[r2SCAN on HSE06 geometries] cubic Y2O3 [Ia-3], Ca on Y's site next to N on O's site, charge +1, spin 1/2, on the Y site with 6 O at a mean 2.28 Å, about C1 symmetry: integrated spin density summed over all Ca sites = 0.01 electrons, integrated spin density summed over all N sites = 0.70 electrons, integrated spin density summed over all O sites = 0.26 electrons, integrated spin density summed over all Y sites = 0.02 electrons
[HSE06] MgO [Fm-3m], vanadium (V, which isn't a vacancy) on Mg's site, charge +2, spin 1/2, about D4h symmetry, nucleus: V with 6 O at 1.90 to 1.99 Å, part of the defect and with the most spin (remark: not checked against measurements): eQV_zz/h (⁵¹V) = -6.47 MHz, EFG asymmetry (Vxx − Vyy)/Vzz = 0.00
[HSE06-D3(BJ)//r2SCAN+rVV10 with a ωB97M-V cluster correction] tetragonal α-cristobalite SiO2(101), 2.4 OSiMe3 nm⁻² plus 2.4 OH nm⁻², reaction O-H* + AlMe3 → O-AlMe2* + CH4 (first ligand exchange), cell area 1.63 nm² (remark: r2SCAN+rVV10 missed its lab check on barriers; includes a rearrangement after desorption): overall kinetic barrier (largest E_later − E_earlier over all pairs of states, counting desorption) = 0.64 eV
[r2SCAN] amorphous In-Ga-Zn oxide (In:Ga:Zn = 3:1:1), In atom (neighbours O at 2.07, 2.09, 2.10, 2.18, 2.20 and 2.55 Å; nearest metal In at 3.01 Å; 2.95 Å from the defect) at interstitial H (charge +1; as a hydroxyl; nearest metals In at 2.4 Å, Zn at 2.6 Å, In at 2.6 Å, In at 2.9 Å and Ga at 3.0 Å) (remark: such values missed their lab check, which had only other elements; a learned potential made the glass): ¹¹⁵In C_Q = -240 MHz, electric-field-gradient (EFG) asymmetry η = 0.82
[HSE06-D3(BJ)//r2SCAN+rVV10] InAs (110) surface, otherwise clean, reaction Cl* + H* → HCl(g) (recombinative desorption) at two top atoms that face each other across a trough (In-Cl and As-H), 1.57 nm² supercell (remark: r2SCAN+rVV10 missed its lab check on barriers): energy barrier = 0.51 eV, reverse barrier height with respect to the products in their adsorbed state = 0.03 eV, overall kinetic barrier for reaction and desorption (largest cumulative climb between any state and a later one) = 1.06 eV
[r2SCAN+rVV10] hydroxylated α-Al2O3(0001) surface with 15.3 bridging OH groups per nm², band of the Ru-C stretch of C bonded to O and Ru (one mode per cell) at the reacting site after the step Ru(dmbd)(CO)3 → Ru(dmbd)(CO)2* + CO (dmbd = 2,3-dimethylbutadiene), 1.4 nm² surface cell (remark: not checked against measurements; the product may have lower forms; less sure, as it couples to atoms that were held): per-cell infrared absorption intensity for light polarized normal to the surface = 1.2 km/mol
[r2SCAN] HfO2 in the monoclinic P21/c phase, anion-doped with Se on 3.12% of anion sites, Hf32O62Se2 supercell, cell shape and volume relaxed to zero stress: orientationally averaged static dielectric constant, clamped cell = 19.5, lowest principal clamped static permittivity ε^S = 16.1, intermediate principal static dielectric constant (strain-clamped) = 19.8, maximum principal static dielectric constant, strain-clamped = 22.6
[RPBE-D3//r2SCAN+rVV10] MoCl5 on Ge(100)-(2×1) with each dimer atom capped by a single Cl, undissociated, 0.78 molecules/nm² (remark: not checked against measurements): E_ads (negative for stable adsorption) = -0.38 eV
[DD-PBE0 on HSE06 geometries] bixbyite In2O3 [Ia-3], Mo on In's site next to interstitial F, charge +1, spin 1/2, on the In site with 6 O at a mean 2.19 Å, about C1 symmetry, nucleus: Mo with 6 O at 1.85 to 2.18 Å and 1 F at 2.07 Å, part of the defect and with the most spin: site spin magnetisation (Voronoi-cell integration) = 0.826 electrons
[PBEsol + defect scattering theory] Al8Mo3 [C2/m], oxygen–vacancy complex (O_i–v_Mo), vacancy at the 2a Wyckoff position of Mo, unit cell with β = 101° (remark: not checked against measurements; only the initial slope, as a whole at.% may add far less): isotropic average of the dilute-limit defect resistivity per at.% = 326 μΩ cm per at.%
[PW6B95-D3(BJ)//ωB97X-D3(BJ)] gas-phase abstraction Sc(Me-amd)Cp2 + H → Sc(CH3NC(CH2)NCH3)Cp2 + H2, Me-amd: N,N'-dimethylacetamidinate (remark: the same calculation in ωB97M-V missed its lab check on transition metals' reaction enthalpies): enthalpy change from reactants to products at 298 K = -34.1 kJ mol⁻¹
[RPBE on rescaled r2SCAN geometries] ruthenium monosilicide [Pm-3m], bound He–vacancy pair, with the vacancy on the Ru site,, He adjacent to 8 Si and 6 Ru (remark: not checked against measurements): Eb of interstitial He to the vacancy (no ZPE, Eb > 0 for attraction) = 4.24 eV, zero-point-corrected vacancy binding energy E_bind of interstitial He (ZPE from r2SCAN, positive when binding is favorable) = 4.25 eV
[r2SCAN] Ta2AlC [P63/mmc], Sb migration by the interstitial mechanism: transition-state antimony magnetic moment = 0 μB, saddle-point relaxation volume = 19.8 Å³, closest Sb-Al contact in the saddle-point configuration = 2.64 angstrom, closest Sb-Ta contact in the saddle-point configuration = 2.69 angstrom
[DD-PBE0 on HSE06 geometries] monoclinic hafnium dioxide, aluminum–tungsten complex (Al_Hf–W_Hf), charge -1, spin 1, about C1 symmetry, nucleus: Al with 6 O at 1.85 to 2.12 Å, part of the defect, 3.35 Å from the atom with the most spin: site spin magnetisation (Voronoi-cell integration) = 0.008 electrons
[RPBE//r2SCAN+rVV10] clean Au(100) surface after uptake of 5.9 Cl atoms/nm², removal of one surface atom as Au(g), 1.34 nm² supercell (remark: not checked against measurements; an upper bound): E_rem, lowest value among the sites found, any ligands sourced from the surface = 2.59 eV
[PBEsol ΔSCF on HSE06 geometries] amorphous HfO2 on amorphous Al2O3, O atom (bonded to 3 Al at 1.76 to 1.95 Å; 3.8 Å from the defect's centre; 5.6 Å into the amorphous Al2O3 from the interface) at interstitial H (charge +1; 4.9 Å into the amorphous Al2O3 from the interface) in a stack (remark: atoms' shifts narrowly missed their lab check; one small model of the interface): defect-induced shift in the O 1s binding energy of the same atom = 1.41 eV, initial-state part of the defect-induced O 1s BE shift (same atom, with vs. without the defect) = 1.36 eV, screening part of the defect-induced O 1s core-level shift (same atom, with vs. without the defect) = 0.05 eV
[r2SCAN+rVV10//rev-vdW-DF2] dissociation of adsorbed CH3CH2CH into CH3CH2C* and H* on Al-terminated Ni2Al3(10-11) (remark: not checked against measurements): reaction energy relative to isolated adsorbed species, without coadsorbate interactions = -0.58 eV
[optB86b-vdW on r2SCAN geometries] AlIr [Pm-3m], vacancy-mediated hafnium diffusion, on the Al sublattice, in a pair with one Al vacancy (remark: the same calculation in r2SCAN missed its lab check): Q at fixed vacancy concentration = 3.20 eV
[r2SCAN on r2SCAN+rVV10 geometries] a-WO3, reaction W-O + HCl → W-Cl + H-O of one molecule with one W-O bond, avg. over 3 typical bond sites (remark: barely checked against measurements; a learned potential made the glass; its cells are open ones, with large voids; probably about 0.2 eV too low, to judge by coupled cluster on molecules; the search is unsure in glasses with a metal; at some sites the attacked bond doesn't fully break): ETS (vs. free gas + empty glass) = 0.79 eV
[RPBE//rev-vdW-DF2] surface step H2* + F* → HF* + H* on an Ru(0001) slab carrying 11.8 preadsorbed F atoms per nm², supercell area of 1.02 nm² (remark: not checked against measurements; an adsorbed state may be short-lived): reaction energy relative to isolated adsorbed species, without coadsorbate interactions = -1.06 eV
[transition-state theory with Eckart tunneling on ωB97M-V//ωB97X-D3(BJ)] vapor-phase reaction CpMo(CO)2(allyl) + AlH(CH3)2 ⟶ CpMo(CO)2H + Al(CH2CHCH2)(CH3)2 (remark: not checked against measurements): log10(k∞/cm³ molecule⁻¹ s⁻¹) at 100 °C = -26.2, log10(k∞/cm³ molecule⁻¹ s⁻¹) at 200 °C = -23.7, log10(k∞/cm³ molecule⁻¹ s⁻¹) at 300 °C = -22.1, log10(k∞/cm³ molecule⁻¹ s⁻¹) at 400 °C = -21.1
[PBE0-D3(BJ)/SMD//B3LYP-D4] Zn-O cleavage step in wet etching of In, Ga, Zn or Sn oxide (e.g. IGZO or ITO) with aqueous HBr (cluster model Zn(OH)(H2O)2-OZn(OH)(H2O)2), 3 extra explicit H2O, [preassociated etchant] = 1 M, via initial coordination of the entering group to the metal (remark: this method missed its lab check; the metal has fewer neighbors than in many solids, so may react far more easily than its film; the metal may hold too few waters; ωB97M-V's barriers on metals are below measured ones; forms with a further bridge, which can be much lower, were left out): Gibbs free energy of activation ΔG‡ at 25 °C for the greatest climb from the reactants or any previously reached minimum = 32.0 kJ mol⁻¹, decadic logarithm of the Eyring–Polanyi rate per bond in s⁻¹ at 25 °C with the pre-formed etchant complex at 1 mol dm⁻³ = 7.2
[DD-RSH-CAM] α-silicon nitride, lithium on the silicon site, Wyckoff position 6c, coordinated by 4 N at an average distance of 1.74 Å (remark: this charge state isn't settled): shortest Li–N bond length, q = +1 = 1.91 angstrom, displacement of Li from the lattice site in charge state +1 = 1.23 angstrom
[r2SCAN] cuprite dicopper oxide, chlorine–sodium complex (Cl_O–Na_Cu), q = +1 (remark: such values missed their lab check): ΔEB(O 1s) w.r.t. perfect bulk (initial-state approx., 1 atom, 2.4 Å from defect center) = -0.55 eV, ΔEB(O 1s) w.r.t. perfect bulk (initial-state approx., 1 atom, 2.9 Å from defect center) = 0.42 eV, ΔEB(O 1s) w.r.t. perfect bulk (initial-state approx., 1 atom, 3.2 Å from defect center) = 0.34 eV
[r2SCAN+rVV10//rev-vdW-DF2] reaction MoH2Cp2* → MoHCp2* + H* on Mo(110) precovered with 10.3 CO per nm², supercell area of 1.75 nm² (remark: the same calculation in rev-vdW-DF2 missed its lab check on clean surfaces' barriers): change in transition-state energy from the clean surface, with both energies relative to the gas = 2.98 eV
[HSE06] β-Ga2O3 [C2/m], Al on Ga's site next to Ca on Ga's site, charge 0, spin 1/2, on the Ga site with 6 O at a mean 2.00 Å and the Ga site with 6 O at a mean 2.00 Å, about C1 symmetry, nucleus: O with 3 Ga at 1.84 to 1.96 Å, 2.89 Å from the atom with the most spin: isotropic hyperfine parameter a for ¹⁷O = -7.50 MHz, ¹⁷O dipolar hyperfine coupling T (A∥ = a_iso + 2T) = -6.91 MHz, ¹⁷O quadrupolar coupling constant CQ = 4.54 MHz, EFG asymmetry (Vxx − Vyy)/Vzz = 0.44, site spin magnetisation (Voronoi-cell integration) = 0.037 electrons, s contribution to the site's PAW-sphere spin magnetisation = 0.001 electrons
[optB86b-vdW on r2SCAN geometries] nickel disilicide [Fm-3m], Au in solid solution, Δμi ≤ 0 and vacancy E_f ≥ 0 as the only bounds on the rich limits, no limits from other compounds (remark: not checked against measurements): equilibrium activation energy for diffusion by the interstitial mechanism, relative to its most stable site (Ni-rich limit) = 5.30 eV, equilibrium activation energy for diffusion by the interstitial mechanism, relative to its most stable site (Si-rich limit) = 4.81 eV
[HSE06 at r2SCAN's lattice] gallium(III) nitride, sulfur–vacancy complex (S_N–v_Ga), charge -2, Cs symmetry, local vibrational mode: the 2nd highest of 4, in a phonon gap (remark: its lab check passed, but had no case like this): ω_harm = 397 cm^-1
[ωB97M-V/C-PCM//B3LYP-D4] HF attack on a SnF3-OSn(OH)3 cluster representing SnO2 with Sn–O bond rupture in aqueous medium, 3 additional explicit waters, etchant concentration 1 mol/L, via initial coordination of the entering group to the metal (remark: this method missed its lab check; includes the metal's uptake of water; the metal may hold too few waters; forms with a further bridge, which can be much lower, were left out): complexation free energy at 25 °C (reactant complex minus separated reactants) = -150.8 kJ mol⁻¹, Gibbs energy of activation for TS1 measured from the separated reactants (Sn-F formation and H transfer, 25 °C) = -114.1 kJ mol⁻¹, Gibbs energy with respect to the infinitely separated reactants of the intermediate with the bond intact and a new group other than water coordinated to the metal at 25 °C = -191.5 kJ mol⁻¹, Gibbs free energy of TS2 (Sn–O bond cleavage) relative to the separated reactants at 25 °C = -117.4 kJ mol⁻¹, Gibbs free energy of the product complex relative to the separated reactants at 25 °C = -152.0 kJ mol⁻¹
[r2SCAN with a full core hole] amorphous Ga-Zn oxide (Ga:Zn = 5:1), mean spectrum of 8 random O atoms, defect-free, quenched sample 5, 1 eV broadening, energy scale calibrated to ZnO's measured peak (remark: such values missed their lab check; a learned potential made the glass): leading-edge position of the O K-edge XAS at σ_abs = 0.25 Mb = 532.74 eV, center of gravity of the O K-edge absorption from 528 to 548 eV = 538.84 eV, energy of the sole O K-edge XANES peak = 534.6 eV
[ωB97M-V//ωB97X-D3(BJ)] AsH2⁻ + NiPr2 dissociation channel of gas-phase AsH2(NiPr2)⁻ (remark: not checked against measurements; the ion is at best metastable): energy of dissociation at 0 K = 0.34 eV
[DD-PBE0 on r2SCAN geometries] one Rh interstitial in carbon-doped oxide (SiCOH) with one in four bridges being CH2, total charge +3, EF halfway between the band edges, sample mean over cells with the metal at each cell's lowest-energy site (remark: not checked against measurements; the glass is a bond-switching model): solution energy with a gas-phase Rh atom as reference = 5.79 eV